Calculated properties

Within r2SCAN+rVV10, non-crystalline (TiO₂)₀.₄₆₈(Ta₂O₅)₀.₁₆₉(Y₂O₃)₀.₁₃(ZrO₂)₀.₂₃₄ (remark: a learned potential made the glass) is found to have a mean Born effective charge of oxygen of -2.56 e, a mean Born effective charge of tantalum of 6.29 e, a mean Born effective charge of titanium of 4.88 e, a mean Born effective charge of yttrium of 4.16 e and a mean Born effective charge of zirconium of 5.37 e.